{"formula": "tetragonal PbTiO3", "sg": "P4mm", "case": "Mn on Ti's site", "xc": "DFT-HSE06", "remark": "this method missed its lab check", "highest stable charge [e]": 0.00}
{"formula": "cubic ordered ZnSe₀.₂₅S₀.₇₅", "sg": "P4̄3m", "case": "Mn at an interstitial site (Mnᵢ), an ordered alloy", "xc": "r2SCAN with HSE06 band edges", "remark": "a lower state may be missing", "highest stable charge [e]": 2}
{"formula": "cubic ordered Ga₀.₂₅Al₀.₇₅P", "sg": "P4̄3m", "case": "Ni atom occupying a Ga lattice site (Ni_{Ga}), an ordered alloy", "xc": "DD-RSH-CAM", "remark": "this method missed its lab check", "highest stable charge [e]": 0.00, "lowest stable charge [e]": -1}
{"formula": "cubic La2O3", "sg": "Ia-3", "case": "interstitial N", "xc": "DD-RSH-CAM", "remark": "a lower state may be missing; a further charge may be stable; this method missed its lab check", "highest stable charge [e]": 3, "lowest stable charge [e]": -3}